Task: estimate the ωB97M-V/SMD//B3LYP-D4 result for H$_2$PO$_4$⁻-mediated Si–N bond breaking in the Si(NHSiH$_3$)$_2$(NH$_2$)-NHSiH$_3$ cluster model of silicon nitride in water (3 further explicit waters, etchant at 1 mol/L, associative path) (remark: this method missed its lab check).
Answer: product complex (PC) electronic energy relative to infinitely separated reactants -78.4 kJ/mol

Q: What does ωB97M-V/SMD//B3LYP-D4 give for the breaking of the W-O bond in a cluster model of WO$_3$, WO$_2$(OH)-OWO$_2$OH, on reaction with OH⁻ in the aqueous phase (4 further explicit waters, etchant at 1 mol/L, hydrolysis) (remark: this method missed its lab check; includes the metal's uptake of water; the metal may hold too few waters; forms with a further bridge, which can be much lower, were left out)?
A: The product complex (PC) electronic energy relative to infinitely separated reactants is -188.3 kJ/mol.